Computed values

WMoS4, atomically thin sheet, +6% in-plane uniaxial strain perpendicular to the shortest lattice vector, other dimensions fixed by HSE06@PBE -> calculated band-gap energy 1.79 eV
BaIn2P2 in P6_3/mmc, #194 by GGA-PBEsol -> elastic modulus C44 32.58 GPa, Poisson's ratio from the Hill-averaged bulk and shear moduli 0.242, longitudinal wave velocity of the polycrystalline aggregate 4.329 km s⁻¹, speed of sound (shear waves, polycrystal) 2.525 km s⁻¹, elastic-constant Debye temperature TD 277.2 K
CuZnInSb2 in Pmmm, at 6 GPa by LDA (remark: doubtful) -> density of states at the Fermi energy 0.398 states/eV per atom
Ge3Si3N8 in Imm2, #44, +2.25% uniaxial strain parallel to [100] by GGA-PBE -> mean atomic volume 9.5 A^3/atom
Ba2AlTaO6 (barium aluminum tantalate) in P4/mmm, #123, ε_biax = +2% in the (001) plane, all other strains zero by MACE-MPA-0 (machine-learned potential) -> strain energy per atom 11.90 meV per atom, average in-plane stress (tensile positive) 6.751 GPa
FePtNi2 in C2/m, #12 by LAK -> magnetic moment 1.30 μB per atom
SnSi2C3 in I-4m2 by GGA-PBEsol -> lattice constant a 3.231 Å, c 13.82 Å, calculated density 4.855 g cm⁻³, mean nearest-neighbor separation 1.947 Å, smallest first-neighbour distance of carbon 1.906 Å, distance from carbon to the furthest atom in its first coordination sphere 2.133 Å
SnPb in Fm-3m by LAK -> electronic density of states near the Fermi level (within about 0.2 eV) 0.651 states/eV per atom
Ti3Ta2NbC6 in P3m1, #156 by GGA-PBEsol -> calculated band-gap energy 0.00 eV
MnFeGa in P6_3/mmc, #194 by MACE-MPA-0 (machine-learned potential) -> lowest q = 0 optical phonon frequency ν_opt (minus sign if imaginary) -77.81 cm⁻¹
Al2Cu in C2/m, +0.5% biaxial strain in the (001) plane by GGA-PBE -> electronic density of states near the Fermi level (within about 0.2 eV) 0.284 states/eV per atom
NiCu2 in Fm-3m by MACE-MPA-0 (machine-learned potential) (remark: without LO-TO splitting) -> top zone-centre optical mode 237 cm⁻¹
Al2CoCu in P4/mmm, #123 by GGA-PBEsol (remark: without LO-TO splitting) -> top zone-centre optical mode 363 cm⁻¹
CdSi2 in R-3m by r²SCAN+D4 -> electronic density of states near the Fermi level (within about 0.2 eV) 0.301 states/eV per atom
Ni3Pd in Pmm2, #25 by PET-OMat-S (machine-learned potential) -> B0 187 GPa
LiCaBi in F-43m, #216 by LDA -> elastic modulus C44 13.03 GPa, Poisson's ratio from the Hill-averaged bulk and shear moduli 0.303, longitudinal wave velocity of the polycrystalline aggregate 3.239 km s⁻¹, speed of sound (shear waves, polycrystal) 1.722 km s⁻¹, elastic-constant Debye temperature TD 185.9 K